Computed values

With HSE06 on HSE06+D3(BJ) geometries, we obtain for an added F atom (bonded to 1 H at 1.08 Å; 1.3 Å into the amorphous SiO2 from the interface) at an S vacancy with added 2 F (charge -1; spin moment 1 μB; 0.7 Å into the monolayer MoS2 from the interface) in a stack of monolayer MoS₂ capped with amorphous SiO₂ (remark: one small model of the interface; includes a wider rearrangement of the stack; atoms move off their sites) an IAO-derived net atomic charge q(F) in the ground state of -0.57 e. Calculations on an added F atom (bonded to 1 Si at 1.59 Å; 2.1 Å into the amorphous SiO2 from the interface) at a Si dangling bond (backed by two O and one Si) with added F (charge 0; 1.7 Å into the amorphous SiO2 from the interface) in a stack of SiO₂/strained-Si₀.₇₅Ge₀.₂₅(110) (in-plane lattice constant of Si) with HSE06 hybrid DFT (remark: one small model of the interface) yield an IAO-derived net atomic charge q(F) in the ground state of -0.54 e. Calculations on an added F atom (bonded to 1 Al at 1.73 Å; 0.3 Å into the amorphous Al2O3 from the interface) at an O vacancy with added H and F (charge +2; 1.5 Å into the amorphous Al2O3 from the interface) in a stack of amorphous Al2O3 on amorphous In3GaZn2O8 with HSE06 hybrid DFT (remark: one small model of the interface; includes a wider rearrangement of the stack) yield an IAO-derived net atomic charge q(F) in the ground state of -0.54 e.